DFT results

[r2SCAN] Li3Ni2Al4 (space group P-3m1): density = 3.54 g/cc, E_hull (compound itself excluded from the hull) = 15 meV atom⁻¹, cohesive energy per atom = 3.57 eV/atom, electronic DOS g(E_F) = 0.29 per eV per atom
[the study of doping limits (r²SCAN+rVV10, against HSE06's band edges)] Al2C3N6 (space group R-3c): E_CBM − E_pin for n-type doping = 0.47 eV, E_F − E_V at the p-type doping limit = 1.01 eV, larger of the doping-limit offsets E_C − E_lim(n) and E_lim(p) − E_V = 1.01 eV